crystal  space group  system  method  remark  result
Pb3Cd3S4Se2  Cm  neutral Pb vacancy (site 1 of 3), 36-atom cell, from the pure elements  DFT-r2SCAN  -  energy of formation 2.54 eV
Al2 Au2 Sr1  -  (100) surface slab, about 9 Å thick (on the ordered crystal's own axes)  DFT-r2SCAN  -  WF 3.78 eV
D019 WCo₃  P6₃/mmc  substitutional As impurity at the W site (As_W), 1 in 6  BEEF-vdW  -  electronic density of states near the Fermi level (within about 0.4 eV) 0.909 states/eV per atom; near-EF spin polarization -7.28 %; net magnetic moment of the simulation cell (spin only) 6.322 Bohr magnetons; maximum spin magnetic moment on a single atom 0.430 Bohr magnetons
Al1 In2  Fddd  -  DFT-HSE06  doubtful  electronic density of states near the Fermi level (within about 0.4 eV) 0.355 states/eV per atom
Nb1 O8 Ti1 W1  Amm2  substitutional Zr impurity at the Nb site (Zr_Nb), 1 in 4  DFT-r2SCAN  doubtful: two programs disagree under PBEsol  ΔE_sub 0.20 eV
In1 Ni1 Pd1 Y1  F-43m  -  r²SCAN+rVV10  -  volume per atom 17.9 Å^3/atom
Ba1 Fe1 La2 S5  I4/mcm  neutral La vacancy (V_La), 36-atom cell  DFT-r2SCAN  -  average outward displacement of the defect's nearest neighbors 0.122 Å; greatest distance moved by any host atom 0.227 Å
Mg1 Se3 Zn2(100) surface  I-4m2  8.1 Å film  DFT-r2SCAN  -  surface formation energy 0.45 J m⁻²
Au2 Cu4 Pd1 Sn5  P3m1  neutral Sn on the Cu site (Sn_Cu) (site 1 of 4), 36-atom cell, from the pure elements  PET-MAD-S 1.6 (machine-learned potential)  -  energy of formation 1.20 eV
Ge2Si5C  Cm  B substituting for Si (site 4 of 5), 1 in 30  BEEF-vdW  -  electronic density of states near the Fermi level (within about 0.4 eV) 0.103 states/eV per atom
Ag1 Ga3 Sr2  Fmmm  substitutional Si impurity at the Ga site (Si_Ga) (site 1 of 2), 1 in 18  DFT-HSE06  -  ΔE_sub -0.06 eV
CaRu2P2  I4/mmm  K substituting for Ca, 1 in 5  PET-OMat-S (machine-learned potential)  -  ΔE_sub 1.98 eV